DFT results

Calculations on Hg₄OTe₃ (#156) with r²SCAN+D3(BJ) yield a near-Fermi-level density of states (DOS, window half-width ≈ 0.2 eV) of 0.122 states/eV per atom.
With WC, we obtain for Sb₃AsO₄F₄ (#1) a directional harmonic mean hole mass ⟨1/mh*⟩⁻¹ of 1.762 mₑ.
With GGA-PBEsol, we obtain for AgTlS (Pnma) a ΘD (elastic) of 141.8 K.
Calculations on BeCd₂Hg₂Se₅ (#119) with r²SCAN yield an E_form of -0.5 eV atom⁻¹.
With r²SCAN, we obtain for In₅AlAs₃Bi₃ (#156) (ε_[112̄0] = -1%, uniaxial) an a-axis length of 4.500 angstrom, a cell parameter along the c axis of 22.14 angstrom, a density of 6.255 g/cm^3, a mean nearest-neighbour (NN) spacing of 2.670 angstrom, a minimum distance from In to its nearest neighbors of 2.641 angstrom and a longest In–neighbour distance in the first coordination sphere of 2.918 angstrom.
Calculations on SnGe₄C (#119) (at a pressure of 3 GPa) with HSE06 yield a volume per atom of 20 Å^3/atom.
With MACE-MPA-0+D3(BJ) (machine-learned potential), we obtain for chalcopyrite CuAlTe₂ (+3% (100) biaxial strain) a softest optical mode frequency at q = 0 (negative if unstable) of 55.24 1/cm.
Calculations on MnCoS₂ (#115) with rev-vdW-DF2 yield a near-Fermi-level density of states (DOS, window half-width ≈ 0.2 eV) of 0.690 states/eV per atom and a ⟨vF⟩ of 2.142 10⁵ m/s.
Calculations on TaPdZn₂ (#123) with r²SCAN yield a near-Fermi-level density of states (DOS, window half-width ≈ 0.2 eV) of 0.362 states/eV per atom, a ⟨vF⟩ of 5.849 10⁵ m/s, a direction-averaged ωp of 5.393 eV, an intraband plasma energy for polarisation parallel to the basal plane of 5.423 eV, a ħω_p,c of 5.331 eV and a ρ0λ averaged over transport directions of 11.99 10⁻¹⁶ Ω m².
Calculations on Pd₂AuCu (#123) with r²SCAN+D3(BJ) yield a calculated energy gap of 0.0 eV.
Calculations on ordered In₀.₅Al₀.₅P₀.₅Sb₀.₅ (#17) (lattice parameters set to InAlAsSb values) with r²SCAN (remark: without LO-TO splitting) yield a highest-frequency Γ mode without LO–TO splitting of 343 1/cm.
Calculations on Tl₂HSBr (#99) (lattice parameters set to Tl₂HSI values) with LDA yield a softest optical mode frequency at q = 0 (negative if unstable) of -179.4 1/cm.
With HSE06, we obtain for LaAgSn (P63mc) a calculated energy gap of 0.0 eV.
Calculations on alpha-Li₂O (+2.4% (110) biaxial strain) with AM05 yield an energy relative to the unstrained structure of 4.924 meV per atom and an average of the two in-plane principal stresses (tension taken as positive) of 4.064 GPa.
With PET-MAD-S 1.6 (machine-learned potential), we obtain for CsNaAg2Se2 (P-3m1) a Hill-averaged shear modulus GH of 15.11 GPa, a polycrystalline Young's modulus (Hill) of 39.00 GPa, an elastic modulus C11 of 71.68 GPa, an elastic modulus C12 of 30.31 GPa, an elastic modulus C13 of 18.99 GPa and an elastic modulus C33 of 30.83 GPa.
With MACE-MPA-0+D3(BJ) (machine-learned potential), we obtain for Mg2Al2S3Te2 (P-3m1) (-2.4% biaxial strain in the (0001) plane, other dimensions held) (remark: without LO-TO splitting) a highest-frequency Γ mode without LO–TO splitting of 568 1/cm.
Calculations on Rb₄I₃BrF₄ (#38) with PET-MAD-S 1.6 (machine-learned potential) yield an incompressibility of 21 GPa.
With rev-vdW-DF2, we obtain for SnGe₂N₄ (#74) a me* of 0.15 mₑ.
Calculations on Y₃GeTe₂ (#164) with GGA-PBEsol yield a ρ(300 K) of 28 uOhm cm.
Calculations on ZrGeO₄ (#65) with r²SCAN yield an E_form of -2.7 eV atom⁻¹.
With GGA-PBEsol, we obtain for LaTi₂TaO₈ (#119) an εs of 21.
Calculations on BeCdSnSiP4 (I-4) with r²SCAN yield a me* of 0.31 mₑ.
Calculations on MgZn₅Se₆ (#156) with optB86b-vdW yield a volume per atom of 24 Å^3/atom.
With HSE06, we obtain for ordered PbSn₀.₅Si₀.₅As₂ (#82) a calculated smallest valence-to-conduction band gap at the same k-point of 0.623 eV and a directional harmonic mean hole mass ⟨1/mh*⟩⁻¹ of 0.452 mₑ.
Calculations on Ag₇Sn (#225) (+1.5% (111) biaxial strain) with HSE12s yield a calculated energy gap of 0.0 eV.
Calculations on Au₂AgZn (#225) (at a pressure of 16 GPa) with HSE06 yield a volume per atom of 15 Å^3/atom.
Calculations on Hg₂Zn₄TeSSe₄ (#5) (under +2.4% shear between [100] and [010]) with DD-r²SCANH yield a calculated smallest valence-to-conduction band gap at the same k-point of 1.424 eV.
Calculations on MgYPt₂ (#225) with GGA-PBEsol yield a ΘD (elastic) of 182.6 K.
With HSE06, we obtain for Sc₂NS (#160) (remark: without LO-TO splitting) a highest-frequency Γ mode without LO–TO splitting of 473 1/cm.
Calculations on YHBrI (#186) with r²SCAN+D3(BJ) yield a directional harmonic mean hole mass ⟨1/mh*⟩⁻¹ of 0.930 mₑ.
With r²SCAN, we obtain for RbKAu2SeS (Amm2) (+0.5% biaxial strain in the (001) plane) a volume per atom of 31 Å^3/atom.
With GGA-PBEsol, we obtain for CeHg (#221) a calculated energy gap of 0.0 eV.